Q: What does r²SCAN give for Cr4B in P-4m2?
A: The net moment is 0.00 μB/atom.

Task: estimate the r²SCAN result for TiAg5Hg in P2/m (remark: the magnetic order is undecided).
Answer: net moment 0.00 μB/atom

Q: What does r2SCAN+rVV10 give for Re2RuZn2P3 in Pm?
A: The net moment is 0.00 μB/atom.

Q: What does r²SCAN give for Sc2Be5C4 in P63/mmc?
A: The net moment is 0.00 μB/atom.

Task: estimate the r2SCAN+rVV10 result for B2 SrTe.
Answer: net moment 0.00 μB/atom

Task: estimate the r2SCAN+rVV10 result for MgZnBeS3 in Pca2_1.
Answer: net moment 0.00 μB/atom

Q: What does r²SCAN give for Y2CrC2 in Pnma (remark: the magnetic order is undecided)?
A: The net moment is 0.00 μB/atom.

Q: What does r2SCAN+rVV10 give for BaPbSn in P63mc?
A: The net moment is 0.00 μB/atom.